crystal; case; method; remark; result
freestanding HfO₂ membrane with (011) faces and 12 cation layers, derived from the antipolar orthorhombic Pbca polymorph; pristine surface, indexed using lattice parameters 10.0, 5.2 and 5.0 Å; r2SCAN+rVV10; "not checked against measurements; the k-mesh can miss a band edge"; electron affinity measured from the bulk E_C to the mean of the two surface vacuum levels 2.14 eV
gas-phase reaction Zr(NH2)(NMe2)3 → Zr(NH2)(NMe2)2 + NMe2; -; r2SCAN-D4//PBE0-D3(BJ); not checked against measurements; BDE_298 335.0 kJ mol⁻¹
reaction Ru(tmm)(CO)2* → Ru(tmm)(CO)* + CO* on Ru(10-11); tmm: trimethylenemethane; harmonic transition-state theory on optB88-vdW//rev-vdW-DF2; the same calculation in rev-vdW-DF2 missed its lab check on barriers; "decadic logarithm of the forward rate coefficient in s⁻¹ at 200 °C 11.0; decadic logarithm of the forward rate coefficient in s⁻¹ at 300 °C 11.5; decadic logarithm of the forward rate coefficient in s⁻¹ at 400 °C 11.9; log10(k_rev/s⁻¹) at 300 °C, per site at unit coverages 8.1"
isolated system of one neutral iron atom and one neutral tin atom; lowest electronic state found, relative to the separated-atom limit; scalar-relativistic MP2; "not checked against measurements; far from CCSD(T), as second order isn't enough"; interaction energy at a separation of 1.4 Å 24.63 eV
surface reaction CH₃CH₂CH₃(a) → CH₃CH₂CH₂(a) + H(a) on the N termination of ε-TaN(101̄1); -; r2SCAN+rVV10//rev-vdW-DF2; not checked against measurements; reaction energy E_rxn, non-interacting separate adsorbates -1.07 eV
Ti2 cluster on defective freestanding 1L-MoS₂, with 1 of every 16 top-face S atoms missing; -; r2SCAN+rVV10; "this method missed its lab check; reactions weren't searched for, so a lower one may exist"; energy difference E(surface bonds broken) − E(lowest intact form) -0.69 eV
the gas-phase dissociative ionization e⁻ + 1-C6H12 → nPr + allyl⁺ + 2 e⁻; parent molecule: 1-hexene, allyl: allyl radical; ωB97M-V//ωB97X-D3(BJ); -; thermochemical onset at 0 K 11.13 eV
low-density amorphous InGaZnO₄ (5.53 g/cm³); "Zn atom (bonded to 4 O; 2.81 Å from the defect) at interstitial H (charge +1; as a hydroxyl; nearest metals Zn at 2.3 Å, Ga at 2.5 Å, In at 2.6 Å, Zn at 2.8 Å and In at 2.9 Å)"; r2SCAN meta-GGA; "such values missed their lab check; a learned potential made the glass"; "⁶⁷Zn quadrupole coupling constant (C_Q) -11.5 MHz; electric field gradient asymmetry parameter 0.78"